| Formula | System | Method | Remark | ΔE_rxn (species adsorbed separately) [eV] |
|---|---|---|---|---|
| H2_ads → 2 H_ads on Ir(211) (preadsorbed acac, 2.2 nm⁻²) | 1.82 nm² cell, acac: acetylacetonate | optB88-vdW//rev-vdW-DF2 | not checked against measurements; it may split as it lands | -0.69 |